Relaxed structures from a DFT study of Mo on Si's site at the C core of the basal 90° Shockley partial in SiC (P63mc)

They can include metastable forms and reference structures, such as a clean host or a free molecule. Learned potentials proposed many of the starting structures, and made any amorphous part.

The defect in the dipole's cell (C448MoSi447), relaxed in r2SCAN:
896
Lattice="19.5527 -20.1928 -1.5565 17.7566 20.1928 1.5522 0 0 12.3107" pbc="T T T"
Si 9.003 -2.387 -0.185
C 17.576 -17.965 -0.022
Si 19.365 -17.341 -0.021
C 19.451 -15.448 -0.018
Si 15.936 -14.798 -0.016
Si 21.238 -14.819 -0.019
C 15.969 -12.908 -0.014
C 21.281 -12.917 -0.016
Si 14.204 -12.28 -0.012
Si 19.509 -12.286 -0.015
Si 24.847 -12.301 -0.019
C 14.206 -10.409 -0.011
C 19.52 -10.395 -0.012
C 24.863 -10.391 -0.013
Si 12.431 -9.8 -0.012
Si 17.742 -9.767 -0.01
Si 23.081 -9.75 -0.012
Si 28.432 -9.757 -0.013
C 12.418 -7.93 -0.017
C 17.723 -7.875 -0.007
C 23.076 -7.841 -0.008
C 28.443 -7.828 -0.008
Si 8.884 -7.349 -0.026
Si 14.176 -7.293 -0.009
Si 19.49 -7.24 -0.007
Si 24.858 -7.194 -0.007
Si 30.236 -7.204 -0.016
C 8.893 -5.495 -0.048
C 14.14 -5.419 -0.005
C 19.439 -5.351 -0.004
C 24.83 -5.283 -0.002
C 30.262 -5.287 -0.022
Si 10.656 -4.904 -0.014
Si 5.417 -4.797 -0.025
Si 15.88 -4.753 -0.002
Si 21.202 -4.704 -0.006
Si 32.084 -4.689 -0.015
Si 26.619 -4.616 0.032
C 10.673 -3.081 -0.006
C 5.502 -2.914 -0.027
C 15.78 -2.862 0.006
C 21.087 -2.81 -0.008
C 32.165 -2.784 -0.022
Si 13.994 -2.262 0.01
Si 3.791 -2.229 -0.014
Si 19.267 -2.198 0
Si 24.641 -2.114 0.014
Si 30.376 -2.108 -0.032
C 13.766 -0.374 0.035
C 3.977 -0.331 -0.003
C 19.054 -0.313 0.004
C 36.009 -0.303 -0.016
C 26.564 -2.682 0.091
Si 11.935 0.194 0.075
Si 27.166 0.537 0.371
Mo 9.006 0.217 1.334
C 8.124 -2.961 1.421
Si 25.076 0.535 1.405
C 20.227 -17.976 1.521
Si 22.033 -17.357 1.521
C 22.114 -15.46 1.521
C 16.803 -15.433 1.521
Si 18.58 -14.807 1.52
Si 23.912 -14.841 1.52
C 13.324 -12.887 1.527
C 18.621 -12.912 1.523
C 23.95 -12.93 1.522
Si 16.855 -12.283 1.524
Si 22.174 -12.29 1.523
C 11.549 -10.416 1.528
C 16.86 -10.401 1.527
C 22.189 -10.39 1.527
C 27.538 -10.402 1.526
Si 9.772 -9.812 1.526
Si 15.085 -9.782 1.529
Si 20.407 -9.76 1.528
Si 25.758 -9.748 1.526
C 9.768 -7.947 1.516
C 15.066 -7.9 1.53
C 20.392 -7.86 1.531
C 25.762 -7.827 1.531
Si 11.538 -7.344 1.528
Si 16.826 -7.26 1.532
Si 22.167 -7.222 1.531
Si 27.549 -7.184 1.536
C 11.525 -5.49 1.531
C 6.276 -5.435 1.511
C 16.776 -5.375 1.537
C 22.119 -5.328 1.534
C 27.558 -5.265 1.547
Si 8.05 -4.847 1.476
Si 13.256 -4.807 1.535
Si 18.529 -4.727 1.536
Si 23.892 -4.673 1.535
Si 29.386 -4.655 1.531
C 2.9 -2.86 1.526
C 13.191 -2.923 1.547
C 18.413 -2.834 1.539
C 23.775 -2.779 1.537
C 29.455 -2.758 1.531
Si 11.421 -2.358 1.531
Si 6.415 -2.274 1.484
Si 16.61 -2.22 1.548
Si 21.938 -2.173 1.536
Si 33.119 -2.174 1.521
C 6.665 -0.42 1.477
C 1.343 -0.312 1.536
C 21.69 -0.291 1.534
C 33.36 -0.281 1.494
Si 3.15 0.309 1.536
Si 19.89 0.328 1.545
Si 35.161 0.336 1.515
Si 29.924 0.393 1.521
C 3.343 2.202 1.534
C 8.852 2.199 1.502
C 19.72 2.221 1.547
Si 10.743 2.738 1.544
Si 5.163 2.813 1.526
Si 21.464 2.866 1.543
Si 31.855 2.892 1.539
C 10.664 4.647 1.544
C 5.238 4.712 1.531
C 16.059 4.708 1.548
C 21.391 4.751 1.547
C 31.918 4.777 1.539
Si 7.042 5.324 1.522
Si 12.458 5.306 1.547
Si 17.831 5.354 1.546
Si 28.422 5.455 1.547
C 7.072 7.24 1.534
C 12.435 7.22 1.546
C 17.793 7.25 1.545
C 23.115 7.284 1.548
C 28.423 7.319 1.543
Si 10.649 7.856 1.543
Si 16.008 7.868 1.546
Si 21.339 7.89 1.546
Si 26.648 7.914 1.549
C 10.656 9.773 1.544
C 16.005 9.763 1.545
C 21.329 9.769 1.543
C 26.642 9.774 1.541
Si 14.229 10.402 1.545
Si 19.559 10.399 1.543
Si 24.867 10.385 1.541
C 14.253 12.309 1.546
C 19.576 12.291 1.541
C 24.868 12.254 1.535
Si 16.043 12.931 1.544
Si 21.352 12.906 1.538
C 16.1 14.825 1.544
C 21.397 14.788 1.536
Si 17.897 15.453 1.542
C 18.009 17.349 1.543
Si 16.259 17.995 1.543
Si 27.661 -2.092 1.606
C 11.128 -0.507 1.566
C 16.383 -0.335 1.564
Si 14.551 0.273 1.588
C 14.369 2.169 1.561
C 30.08 2.286 1.555
C 24.906 2.387 1.553
Si 16.143 2.816 1.553
Si 26.658 2.991 1.602
C 26.661 4.845 1.574
Si 23.142 5.405 1.552
C 28.154 -0.24 1.735
C 8.895 -5.481 3.034
C 5.537 -2.897 3.043
Si 8.931 -2.444 3.013
Si 24.682 -2.118 3.045
C 8.894 -0.595 2.959
C 24.407 -0.236 3.002
C 30.818 -0.249 3.011
Si 5.857 0.259 3.036
Si 32.562 0.36 3.046
C 17.571 -17.964 3.056
Si 19.361 -17.339 3.057
C 19.447 -15.446 3.059
Si 15.946 -14.784 3.061
Si 21.235 -14.818 3.058
C 15.975 -12.9 3.064
C 21.279 -12.916 3.061
Si 14.207 -12.282 3.067
Si 19.508 -12.286 3.063
Si 24.848 -12.299 3.061
C 14.208 -10.411 3.069
C 19.519 -10.395 3.066
C 24.864 -10.39 3.065
Si 12.433 -9.804 3.068
Si 17.741 -9.768 3.068
Si 28.432 -9.755 3.068
Si 23.082 -9.75 3.066
C 12.423 -7.939 3.066
C 17.721 -7.876 3.071
C 23.076 -7.84 3.069
C 28.443 -7.827 3.075
Si 8.888 -7.343 3.05
Si 14.177 -7.294 3.07
Si 19.489 -7.241 3.071
Si 24.858 -7.195 3.069
Si 30.236 -7.204 3.076
C 14.141 -5.419 3.074
C 19.436 -5.352 3.074
C 24.832 -5.286 3.07
C 30.264 -5.288 3.083
Si 10.656 -4.881 3.066
Si 5.432 -4.788 3.052
Si 15.878 -4.751 3.077
Si 21.2 -4.706 3.073
Si 32.09 -4.696 3.071
Si 26.622 -4.618 3.076
C 10.659 -3.019 3.085
C 15.774 -2.858 3.086
C 21.08 -2.814 3.074
C 32.184 -2.802 3.073
C 26.572 -2.686 3.078
Si 13.981 -2.259 3.094
Si 3.813 -2.229 3.056
Si 19.263 -2.199 3.078
Si 30.414 -2.112 3.067
C 13.676 -0.378 3.143
C 4.023 -0.332 3.063
C 19.041 -0.315 3.077
C 36.002 -0.301 3.065
Si 0.505 0.324 3.077
Si 17.239 0.308 3.09
Si 22.55 0.361 3.052
C 11.635 2.094 3.105
C 6.062 2.162 3.056
C 17.063 2.202 3.088
C 22.35 2.248 3.084
C 32.707 2.254 3.071
C 27.522 2.376 3.148
Si 7.889 2.784 3.054
Si 13.438 2.765 3.101
Si 18.818 2.842 3.083
Si 24.066 2.93 3.103
Si 34.481 2.87 3.068
Si 29.273 2.997 3.09
C 7.936 4.682 3.061
C 13.363 4.67 3.089
C 18.735 4.73 3.084
C 24.026 4.801 3.102
C 29.296 4.848 3.081
Si 9.749 5.288 3.083
Si 15.147 5.329 3.087
Si 20.495 5.375 3.085
Si 25.778 5.444 3.108
Si 31.067 5.433 3.079
C 9.754 7.213 3.083
C 15.116 7.235 3.085
C 20.459 7.264 3.084
C 25.766 7.31 3.092
Si 7.973 7.872 3.077
Si 13.328 7.858 3.086
Si 18.68 7.879 3.083
Si 23.991 7.905 3.087
Si 29.308 7.914 3.083
C 13.33 9.766 3.084
C 18.672 9.768 3.082
C 23.983 9.772 3.081
Si 11.552 10.421 3.083
Si 16.899 10.4 3.082
Si 22.214 10.397 3.08
C 11.57 12.344 3.085
C 16.922 12.299 3.082
C 22.225 12.281 3.077
Si 18.704 12.923 3.08
Si 24 12.882 3.072
Si 13.368 12.952 3.083
C 18.761 14.813 3.08
C 13.415 14.852 3.082
Si 20.549 15.438 3.076
Si 15.226 15.468 3.082
C 15.331 17.366 3.08
Si 18.919 17.984 3.082
Si 11.758 0.176 3.181
Si 27.873 0.563 3.442
C 8.088 -3.025 4.549
Si 8.411 0.258 4.495
Si 29.968 0.538 4.469
C 20.226 -17.975 4.592
Si 22.03 -17.354 4.593
C 22.112 -15.458 4.594
C 16.8 -15.435 4.599
Si 18.578 -14.808 4.599
Si 23.909 -14.84 4.594
C 13.321 -12.894 4.606
C 18.62 -12.912 4.602
C 23.948 -12.929 4.597
Si 16.854 -12.283 4.604
Si 22.173 -12.289 4.6
C 11.55 -10.417 4.607
C 16.86 -10.4 4.607
C 22.189 -10.389 4.604
C 27.538 -10.402 4.604
Si 9.773 -9.814 4.602
Si 15.085 -9.781 4.608
Si 20.407 -9.758 4.605
Si 25.759 -9.746 4.605
C 9.77 -7.951 4.59
C 15.066 -7.898 4.61
C 20.393 -7.858 4.609
C 25.761 -7.824 4.609
Si 11.538 -7.343 4.602
Si 16.826 -7.259 4.611
Si 22.169 -7.219 4.608
Si 27.545 -7.174 4.614
C 6.267 -5.453 4.591
C 11.525 -5.486 4.605
C 16.776 -5.375 4.615
C 22.126 -5.323 4.611
C 27.535 -5.241 4.626
Si 8.037 -4.882 4.58
Si 13.261 -4.811 4.617
Si 18.528 -4.727 4.614
Si 23.904 -4.666 4.608
Si 29.34 -4.603 4.608
C 2.909 -2.854 4.598
C 13.202 -2.929 4.634
C 18.413 -2.834 4.618
C 23.809 -2.764 4.6
C 29.338 -2.63 4.603
Si 6.413 -2.285 4.59
Si 16.613 -2.22 4.624
Si 21.949 -2.171 4.605
Si 33.13 -2.174 4.602
C 6.639 -0.381 4.626
C 1.377 -0.312 4.615
C 16.397 -0.334 4.628
C 21.69 -0.292 4.582
C 33.36 -0.282 4.6
Si 3.206 0.304 4.625
Si 14.581 0.279 4.644
Si 19.887 0.328 4.605
Si 35.158 0.338 4.606
Si 25.115 0.388 4.601
C 8.787 2.117 4.562
C 3.364 2.196 4.617
C 14.387 2.173 4.633
C 19.714 2.22 4.621
C 24.953 2.285 4.634
C 30.137 2.389 4.618
Si 10.679 2.691 4.626
Si 5.19 2.792 4.618
Si 16.153 2.82 4.627
Si 21.457 2.866 4.62
Si 31.888 2.935 4.612
C 10.65 4.624 4.624
C 5.247 4.699 4.616
C 16.064 4.711 4.625
C 21.388 4.752 4.623
C 26.658 4.832 4.649
C 31.937 4.806 4.615
Si 7.048 5.322 4.612
Si 12.448 5.296 4.626
Si 17.834 5.356 4.623
Si 23.136 5.417 4.628
Si 28.422 5.445 4.63
C 7.073 7.241 4.616
C 12.432 7.216 4.624
C 17.795 7.252 4.622
C 23.111 7.292 4.625
C 28.423 7.312 4.624
Si 10.65 7.859 4.621
Si 16.01 7.869 4.622
Si 21.337 7.893 4.622
Si 26.649 7.912 4.628
C 10.656 9.776 4.622
C 16.006 9.765 4.621
C 21.328 9.771 4.619
C 26.643 9.772 4.618
Si 14.229 10.405 4.622
Si 19.559 10.402 4.62
Si 24.869 10.387 4.617
C 14.253 12.312 4.622
C 19.578 12.294 4.618
C 24.871 12.258 4.611
Si 16.044 12.932 4.62
Si 21.356 12.91 4.616
C 16.1 14.826 4.62
C 21.407 14.796 4.612
Si 17.898 15.455 4.618
C 18.01 17.353 4.62
Si 16.258 17.996 4.62
Si 11.437 -2.392 4.659
Si 27.379 -2.063 4.673
Si 26.664 2.972 4.675
C 26.891 -0.232 4.798
C 11.018 -0.56 4.881
C 9.503 -0.559 5.674
Si 8.989 -2.395 6.032
C 17.573 -17.965 6.13
Si 19.362 -17.34 6.13
C 19.448 -15.447 6.135
Si 15.936 -14.798 6.139
Si 21.235 -14.818 6.134
C 15.969 -12.908 6.142
C 21.279 -12.916 6.138
Si 14.205 -12.281 6.143
Si 19.508 -12.286 6.14
Si 24.847 -12.299 6.136
C 14.206 -10.409 6.145
C 19.519 -10.394 6.144
C 24.863 -10.39 6.142
Si 12.431 -9.801 6.147
Si 17.742 -9.767 6.145
Si 28.433 -9.755 6.143
Si 23.081 -9.75 6.143
C 12.418 -7.931 6.147
C 17.723 -7.875 6.148
C 23.076 -7.84 6.147
C 28.443 -7.827 6.148
Si 8.889 -7.363 6.129
Si 19.491 -7.24 6.148
Si 24.858 -7.194 6.148
Si 30.236 -7.203 6.139
C 8.9 -5.517 6.111
C 30.262 -5.287 6.133
Si 5.419 -4.804 6.127
Si 21.203 -4.704 6.149
Si 32.084 -4.689 6.14
C 5.509 -2.914 6.117
C 21.087 -2.809 6.147
C 32.165 -2.784 6.133
Si 3.804 -2.232 6.144
Si 30.376 -2.108 6.123
C 24.23 -0.26 6.105
C 36.015 -0.303 6.134
C 30.64 -0.217 6.075
Si 0.505 0.325 6.143
Si 22.486 0.352 6.132
Si 32.494 0.37 6.117
C 32.694 2.255 6.149
Si 7.945 2.749 6.136
Si 34.476 2.867 6.148
C 7.95 4.664 6.147
Si 14.176 -7.292 6.151
C 14.14 -5.415 6.158
C 19.439 -5.351 6.151
C 24.83 -5.282 6.153
Si 10.656 -4.904 6.153
Si 15.881 -4.753 6.157
Si 26.619 -4.616 6.187
C 10.667 -3.073 6.176
C 15.784 -2.862 6.167
C 26.564 -2.682 6.247
Si 14.001 -2.26 6.175
Si 19.267 -2.198 6.154
Si 24.641 -2.114 6.169
C 13.789 -0.372 6.196
C 4.068 -0.338 6.192
C 19.052 -0.313 6.156
Si 5.939 0.25 6.234
Si 17.236 0.309 6.17
C 11.683 2.117 6.162
C 6.094 2.15 6.173
C 17.061 2.202 6.169
C 22.34 2.247 6.154
C 27.51 2.353 6.227
Si 13.46 2.79 6.166
Si 18.819 2.84 6.163
Si 24.06 2.934 6.156
Si 29.264 2.945 6.173
C 13.376 4.686 6.165
C 18.735 4.729 6.163
C 24.023 4.803 6.16
C 29.29 4.817 6.167
Si 9.755 5.29 6.16
Si 15.155 5.337 6.163
Si 20.496 5.374 6.162
Si 25.778 5.442 6.181
Si 31.06 5.421 6.157
C 9.755 7.217 6.159
C 15.12 7.239 6.161
C 20.46 7.264 6.161
C 25.766 7.309 6.168
Si 7.974 7.874 6.156
Si 13.332 7.86 6.161
Si 18.68 7.88 6.161
Si 23.991 7.904 6.164
Si 29.308 7.915 6.16
C 13.333 9.766 6.16
C 18.672 9.768 6.159
C 23.983 9.771 6.157
Si 11.555 10.417 6.161
Si 16.899 10.401 6.16
Si 22.212 10.394 6.157
C 11.576 12.334 6.163
C 16.922 12.3 6.159
C 22.221 12.275 6.154
Si 13.371 12.949 6.163
Si 18.705 12.923 6.157
Si 23.995 12.871 6.15
C 13.421 14.848 6.164
C 18.763 14.814 6.155
Si 20.552 15.44 6.151
Si 15.229 15.467 6.16
C 15.338 17.365 6.16
Si 18.926 17.985 6.157
Si 11.997 0.22 6.251
Si 27.166 0.537 6.526
Si 9.44 0.204 7.436
Si 8.036 -4.886 7.628
C 8.077 -3.039 7.55
C 33.358 -0.282 7.646
Si 25.075 0.536 7.561
C 8.967 2.102 7.606
C 20.22 -17.977 7.67
Si 22.023 -17.353 7.668
C 22.109 -15.457 7.672
C 16.803 -15.434 7.676
Si 18.58 -14.808 7.675
Si 23.907 -14.837 7.667
C 13.324 -12.888 7.683
C 18.621 -12.912 7.678
C 23.947 -12.928 7.674
Si 16.855 -12.284 7.68
Si 22.173 -12.288 7.677
C 11.549 -10.419 7.685
C 16.86 -10.401 7.683
C 22.189 -10.389 7.681
C 27.538 -10.402 7.681
Si 9.773 -9.814 7.683
Si 15.085 -9.782 7.685
Si 20.406 -9.759 7.683
Si 25.759 -9.748 7.681
C 9.769 -7.951 7.675
C 15.068 -7.901 7.687
C 20.392 -7.86 7.687
C 25.762 -7.827 7.686
Si 11.535 -7.336 7.69
Si 16.827 -7.26 7.688
Si 22.167 -7.222 7.686
Si 27.549 -7.184 7.691
C 6.26 -5.456 7.668
C 11.519 -5.477 7.698
C 16.779 -5.375 7.693
C 22.12 -5.328 7.689
C 27.558 -5.265 7.702
Si 13.25 -4.796 7.696
Si 18.531 -4.727 7.692
Si 23.893 -4.673 7.69
Si 29.386 -4.654 7.687
C 2.895 -2.866 7.676
C 13.181 -2.905 7.712
C 18.418 -2.834 7.695
C 23.775 -2.779 7.692
C 29.455 -2.758 7.686
Si 6.381 -2.356 7.671
Si 11.411 -2.32 7.708
Si 16.618 -2.219 7.705
Si 21.938 -2.173 7.691
Si 33.119 -2.174 7.675
C 1.344 -0.314 7.682
C 16.396 -0.333 7.72
C 21.689 -0.291 7.688
Si 3.151 0.308 7.689
Si 14.577 0.281 7.749
Si 19.889 0.328 7.7
Si 35.158 0.336 7.664
Si 29.924 0.393 7.676
C 3.345 2.201 7.686
C 14.377 2.175 7.718
C 19.719 2.221 7.702
C 30.08 2.286 7.711
C 24.906 2.387 7.708
Si 5.171 2.805 7.686
Si 10.751 2.759 7.695
Si 16.149 2.82 7.709
Si 21.463 2.866 7.698
Si 31.854 2.891 7.694
C 5.24 4.707 7.686
C 10.684 4.663 7.699
C 16.063 4.712 7.704
C 21.391 4.751 7.702
C 26.661 4.845 7.729
C 31.918 4.777 7.695
Si 7.047 5.322 7.678
Si 12.466 5.317 7.704
Si 17.833 5.356 7.701
Si 23.142 5.405 7.707
Si 28.422 5.455 7.702
C 7.072 7.241 7.69
C 12.44 7.228 7.701
C 17.795 7.251 7.7
C 23.115 7.284 7.703
C 28.423 7.318 7.698
Si 10.652 7.858 7.7
Si 16.01 7.87 7.701
Si 21.339 7.889 7.7
Si 26.648 7.913 7.705
C 10.657 9.775 7.7
C 16.006 9.765 7.699
C 21.329 9.768 7.697
C 26.643 9.774 7.697
Si 14.229 10.403 7.7
Si 19.558 10.399 7.698
Si 24.867 10.383 7.696
C 14.254 12.309 7.701
C 19.576 12.291 7.696
C 24.868 12.251 7.689
Si 16.044 12.931 7.699
Si 21.352 12.904 7.693
C 16.101 14.825 7.698
C 21.398 14.788 7.689
Si 17.898 15.453 7.695
C 18.012 17.349 7.693
Si 16.262 17.995 7.695
Si 27.661 -2.092 7.762
C 11.189 -0.426 7.787
Si 26.658 2.99 7.757
C 6.755 -0.517 7.872
C 28.154 -0.239 7.891
C 8.269 -0.532 8.639
Si 8.81 -2.36 9.092
Si 7.929 2.723 9.146
C 17.57 -17.965 9.211
Si 19.36 -17.34 9.211
C 19.447 -15.447 9.214
Si 15.947 -14.785 9.217
Si 21.234 -14.818 9.212
C 15.976 -12.901 9.22
C 21.279 -12.916 9.216
Si 14.207 -12.282 9.223
Si 19.508 -12.286 9.218
Si 24.848 -12.302 9.213
C 14.208 -10.411 9.224
C 19.519 -10.395 9.222
C 24.865 -10.392 9.219
Si 12.433 -9.803 9.223
Si 17.741 -9.769 9.223
Si 23.082 -9.751 9.221
Si 28.432 -9.756 9.223
C 12.423 -7.937 9.221
C 17.722 -7.877 9.226
C 23.076 -7.841 9.224
C 28.443 -7.827 9.231
Si 8.886 -7.346 9.208
Si 14.178 -7.292 9.224
Si 19.49 -7.241 9.226
Si 24.859 -7.195 9.225
Si 30.236 -7.204 9.231
C 8.883 -5.488 9.188
C 14.142 -5.417 9.227
C 19.438 -5.352 9.23
C 24.832 -5.286 9.226
C 30.264 -5.288 9.238
Si 5.412 -4.815 9.215
Si 10.623 -4.843 9.216
Si 15.881 -4.751 9.232
Si 21.201 -4.706 9.228
Si 32.091 -4.696 9.226
Si 26.622 -4.618 9.231
C 10.578 -2.95 9.227
C 5.497 -2.937 9.213
C 15.781 -2.858 9.24
C 21.082 -2.815 9.229
C 32.185 -2.802 9.228
C 26.572 -2.686 9.234
Si 3.786 -2.243 9.216
Si 19.266 -2.199 9.235
Si 24.682 -2.118 9.201
Si 30.414 -2.112 9.222
C 3.962 -0.344 9.229
C 19.045 -0.315 9.234
C 35.992 -0.302 9.213
C 24.407 -0.236 9.158
C 30.819 -0.25 9.166
Si 0.489 0.324 9.221
Si 17.245 0.31 9.25
Si 22.55 0.361 9.207
Si 32.563 0.359 9.2
C 6.055 2.141 9.205
C 17.064 2.203 9.246
C 22.349 2.248 9.239
C 32.707 2.253 9.226
Si 18.819 2.843 9.24
Si 34.481 2.869 9.223
Si 29.273 2.996 9.246
C 7.945 4.649 9.194
C 13.371 4.68 9.245
C 18.735 4.731 9.24
C 29.296 4.848 9.237
Si 9.751 5.282 9.231
Si 15.152 5.334 9.244
Si 20.495 5.375 9.24
Si 31.067 5.432 9.234
C 9.753 7.211 9.237
C 15.118 7.238 9.24
C 20.46 7.264 9.239
C 25.767 7.31 9.248
Si 7.974 7.872 9.23
Si 13.33 7.86 9.242
Si 18.68 7.879 9.238
Si 23.991 7.904 9.242
Si 29.308 7.912 9.238
C 13.331 9.767 9.241
C 18.672 9.767 9.237
C 23.982 9.77 9.236
Si 11.553 10.421 9.24
Si 16.898 10.4 9.238
Si 22.211 10.392 9.235
C 11.57 12.345 9.241
C 16.921 12.298 9.237
C 22.218 12.272 9.232
Si 18.702 12.92 9.235
Si 23.992 12.869 9.228
Si 13.369 12.952 9.238
C 18.758 14.81 9.233
C 13.415 14.852 9.237
Si 20.545 15.432 9.229
Si 15.226 15.468 9.236
C 15.331 17.366 9.232
Si 18.916 17.982 9.232
Si 13.994 -2.254 9.252
C 13.72 -0.371 9.307
Si 5.758 0.245 9.253
C 11.659 2.115 9.266
C 27.523 2.376 9.303
Si 13.448 2.78 9.26
Si 24.066 2.93 9.258
C 24.026 4.801 9.257
Si 25.778 5.444 9.263
Si 11.849 0.208 9.368
Si 27.873 0.563 9.597
Si 8.319 0.195 10.456
Si 29.969 0.538 10.624
C 20.224 -17.977 10.749
Si 22.027 -17.354 10.747
C 22.112 -15.458 10.749
Si 23.909 -14.838 10.745
C 9.767 -7.947 10.748
Si 11.534 -7.334 10.75
C 6.257 -5.462 10.75
C 11.517 -5.473 10.743
Si 8.02 -4.872 10.721
C 8.049 -3.017 10.673
C 21.691 -0.292 10.739
C 8.772 2.079 10.69
Si 7.048 5.309 10.744
C 16.801 -15.436 10.755
Si 18.58 -14.809 10.755
C 13.32 -12.894 10.761
C 18.621 -12.913 10.758
C 23.949 -12.929 10.751
Si 16.855 -12.284 10.76
Si 22.173 -12.289 10.755
C 11.549 -10.417 10.761
C 16.86 -10.401 10.762
C 22.189 -10.39 10.759
C 27.537 -10.405 10.758
Si 9.773 -9.811 10.759
Si 15.085 -9.781 10.762
Si 20.407 -9.759 10.761
Si 25.759 -9.748 10.759
C 15.067 -7.899 10.763
C 20.394 -7.858 10.764
C 25.761 -7.826 10.764
Si 16.827 -7.26 10.765
Si 22.17 -7.22 10.764
Si 27.545 -7.175 10.77
C 16.777 -5.375 10.77
C 22.127 -5.323 10.766
C 27.535 -5.241 10.781
Si 13.258 -4.81 10.765
Si 18.53 -4.727 10.769
Si 23.904 -4.666 10.764
Si 29.34 -4.603 10.763
C 2.892 -2.863 10.757
C 13.197 -2.933 10.774
C 18.416 -2.835 10.773
C 23.81 -2.764 10.756
C 29.338 -2.63 10.758
Si 11.433 -2.38 10.786
Si 6.372 -2.295 10.75
Si 16.617 -2.22 10.78
Si 21.95 -2.171 10.761
Si 33.13 -2.175 10.758
Si 27.379 -2.063 10.828
C 6.559 -0.398 10.788
C 1.332 -0.314 10.763
C 16.406 -0.334 10.79
C 33.36 -0.283 10.755
Si 3.135 0.307 10.771
Si 14.594 0.281 10.812
Si 19.889 0.328 10.763
Si 35.157 0.336 10.761
Si 25.115 0.388 10.756
C 3.343 2.2 10.76
C 14.388 2.175 10.794
C 19.715 2.221 10.777
C 24.953 2.285 10.789
C 30.138 2.388 10.774
Si 10.667 2.678 10.773
Si 5.169 2.805 10.751
Si 16.153 2.822 10.786
Si 21.457 2.866 10.776
Si 31.888 2.934 10.768
Si 26.664 2.972 10.831
C 10.643 4.617 10.777
C 5.24 4.706 10.758
C 16.065 4.712 10.782
C 21.388 4.752 10.779
C 26.658 4.832 10.805
C 31.938 4.805 10.771
Si 12.444 5.292 10.78
Si 17.834 5.356 10.78
Si 23.136 5.417 10.784
Si 28.422 5.444 10.786
C 7.074 7.232 10.764
C 12.43 7.213 10.778
C 17.796 7.252 10.778
C 23.111 7.291 10.781
C 28.423 7.311 10.779
Si 10.648 7.855 10.776
Si 16.01 7.869 10.779
Si 21.337 7.892 10.778
Si 26.649 7.912 10.784
C 10.656 9.774 10.777
C 16.006 9.765 10.777
C 21.327 9.769 10.775
C 26.643 9.772 10.775
Si 14.229 10.404 10.778
Si 19.557 10.398 10.776
Si 24.868 10.384 10.773
C 14.252 12.311 10.778
C 19.573 12.288 10.774
C 24.868 12.254 10.767
Si 16.043 12.931 10.776
Si 21.348 12.9 10.771
C 16.099 14.825 10.775
C 21.392 14.781 10.768
Si 17.896 15.452 10.772
C 18.006 17.35 10.771
Si 16.254 17.995 10.772
C 11.038 -0.555 10.963
C 26.891 -0.232 10.954
C 9.508 -0.616 11.583
C 30.641 -0.217 12.231
Si 7.877 2.747 12.236
C 24.231 -0.26 12.261
Si 0.495 0.324 12.305
Si 5.809 0.266 12.317
Si 17.238 0.308 12.33
Si 22.486 0.352 12.288
Si 32.496 0.37 12.274
C 11.657 2.104 12.322
C 6.04 2.166 12.297
C 17.061 2.202 12.327
C 22.341 2.247 12.31
C 32.695 2.255 12.305
Si 13.446 2.78 12.323
Si 18.819 2.84 12.32
Si 24.061 2.934 12.311
Si 29.265 2.944 12.329
Si 34.478 2.866 12.305
C 7.936 4.66 12.289
C 13.368 4.678 12.32
C 18.735 4.729 12.319
C 24.023 4.803 12.316
C 29.29 4.817 12.323
Si 9.746 5.281 12.307
Si 15.15 5.333 12.318
Si 20.495 5.374 12.319
Si 25.778 5.441 12.337
Si 31.06 5.421 12.312
C 9.752 7.21 12.314
C 15.117 7.236 12.317
C 20.46 7.263 12.318
C 25.766 7.308 12.324
Si 7.973 7.869 12.307
Si 13.329 7.856 12.316
Si 18.68 7.879 12.317
Si 23.991 7.904 12.32
Si 29.308 7.915 12.315
C 13.332 9.763 12.316
C 18.671 9.766 12.316
C 23.983 9.771 12.314
Si 11.554 10.415 12.316
Si 16.898 10.399 12.316
Si 22.211 10.392 12.313
C 11.575 12.333 12.319
C 16.92 12.298 12.315
C 22.218 12.271 12.31
Si 13.371 12.949 12.318
Si 18.702 12.921 12.313
Si 23.992 12.867 12.307
C 13.42 14.848 12.319
C 18.757 14.811 12.312
Si 20.543 15.434 12.309
Si 15.229 15.467 12.315
C 15.338 17.365 12.315
Si 18.912 17.982 12.312
C 27.511 2.353 12.382
